Calculated properties

ScInS$_3$ in Cmc2$_1$ was studied in vdW-DF-cx, where its average volume per atom equals 22.9 Å^3/atom.
Within r²SCAN+rVV10, Zr8C4N3 in P4332 is found to have an average volume per atom of 13.5 Å^3/atom.
Within harmonic phonons in HSE06 (as a correction to r²SCAN's), Li$_2$TiO$_3$ in C2/m (element: Li) is found to have an rms vibrational amplitude of lithium along a single axis at 0 K with the HSE06 hybrid functional of 0.0913 Å and an rms vibrational amplitude of lithium along a single axis at 298 K with the HSE06 hybrid functional of 0.129 Å.
Within r2SCAN, FeNb$_2$O$_6$ in Pbcn (remark: the magnetic order is undecided) is found to have a net spin moment of 0.44 μ_B/atom.